Simulation summary

Formula & Case & Method & Remark & Total EI cross section (100 eV) [Å²] & Total EI cross section (200 eV) [Å²] & Total EI cross section (500 eV) [Å²] & Total EI cross section (1000 eV) [Å²] \\
\hline
gaseous GeH(CF3) & name: hydrido(trifluoromethyl)germanium & binary-encounter-Bethe (BEB) theory on G0W0 levels//ωB97X-D3(BJ) & not checked against measurements & 8.73 & 7.50 & 4.73 & 2.96 \\
gaseous SeO2(OH) & name: hydroxodioxoselenium & binary-encounter-Bethe (BEB) theory on G0W0 levels//ωB97X-D3(BJ) & not checked against measurements & 8.24 & 7.01 & 4.34 & 2.69 \\
gaseous SiH2Me2 & name: dimethylsilane & binary-encounter-Bethe (BEB) theory on G0W0 levels//ωB97X-D3(BJ) & not checked against measurements & 10.1 & 7.68 & 4.37 & 2.61 \\
gaseous BH2(tBu) & name: (tert-butyl)borane & binary-encounter-Bethe (BEB) theory on G0W0 levels//ωB97X-D3(BJ) & not checked against measurements & 14.0 & 10.9 & 6.32 & 3.81 \\
gaseous MoO2Cl(OH) & name: chloro(hydroxo)dioxomolybdenum & binary-encounter-Bethe (BEB) theory on G0W0 levels//ωB97X-D3(BJ) & not checked against measurements & 12.2 & 10.3 & 6.32 & 3.90 \\
gaseous SeO(OH)2 & name: dihydroxooxoselenium & binary-encounter-Bethe (BEB) theory on G0W0 levels//ωB97X-D3(BJ) & not checked against measurements & 8.87 & 7.50 & 4.62 & 2.86 \\
gaseous PH2(OEt) & name: ethoxyphosphine & binary-encounter-Bethe (BEB) theory on G0W0 levels//ωB97X-D3(BJ) & not checked against measurements & 11.4 & 9.01 & 5.27 & 3.19 \\
gaseous AsO(OH)2 & name: dihydroxooxoarsenic & binary-encounter-Bethe (BEB) theory on G0W0 levels//ωB97X-D3(BJ) & not checked against measurements & 8.72 & 7.35 & 4.52 & 2.79 \\
gaseous Mg(O2CH)2 & name: bis(formato)magnesium & binary-encounter-Bethe (BEB) theory on G0W0 levels//ωB97X-D3(BJ) & not checked against measurements & 11.8 & 10.1 & 6.25 & 3.88 \\
gaseous RhF(OH) & name: fluoro(hydroxo)rhodium & binary-encounter-Bethe (BEB) theory on G0W0 levels//ωB97X-D3(BJ) & not checked against measurements & 9.07 & 7.85 & 4.97 & 3.11 \\
gaseous B2Br4 & name: diboron tetrabromide & binary-encounter-Bethe (BEB) theory on G0W0 levels//ωB97X-D3(BJ) & not checked against measurements & 18.9 & 14.1 & 7.87 & 4.67 \\
gaseous NbCl5(AsH3) & name: (arsine)pentachloroniobium & binary-encounter-Bethe (BEB) theory on G0W0 levels//ωB97X-D3(BJ) & not checked against measurements & 25.9 & 19.8 & 11.2 & 6.72 \\